Calculated properties

crystal & case & functional & remark & result \\
\hline
amorphous InGaZnO$_4$ with a low mass density of 5.53 g cm⁻³ & Zn atom (bonded to 4 O; 2.50 Å from the defect) at an O vacancy (charge 0; the missing O was bonded to 1 Ga and 2 Zn; nearest metals Zn at 1.7 Å, Ga at 1.9 Å, Zn at 2.5 Å, Zn at 3.3 Å and Ga at 3.8 Å) & LAK on r2SCAN geometries & such values missed their lab check; a learned potential made the glass; it may ionize in a larger cell & quadrupole coupling C_Q of ⁶⁷Zn -31.4 MHz \\
(101)-oriented SiO$_2$ in the α-cristobalite phase with a surface NH$_2$ concentration of 4.9/nm² & reaction N-H* + Hf(NEtMe)4 → N-Hf(NEtMe)3* + HNEtMe (first ligand exchange), 1.63 nm² cell & r2SCAN+rVV10 & not checked against measurements; the surface is metastable, as it has a lower form & adsorption energy before reaction (negative if bound) -0.97 eV; reaction energy (from the separated reactants to the separated products) -0.73 eV; reaction energy (from the separated reactants to the separated products, at the best site found) -0.91 eV; reaction energy (from the separated reactants to the adsorbed products, before desorption) -0.96 eV; desorption energy of the gaseous product 0.23 eV \\